Calculated properties

[r²SCAN] 3C-SiC, Pb dopant on a C site, electrically neutral: interatomic separation r(Pb-Si) for the 4 Si atoms closest to Pb = 2.31 Å, harmonic lead–silicon stretch constant for the 4 closest silicon atoms = 16.8 eV/Å²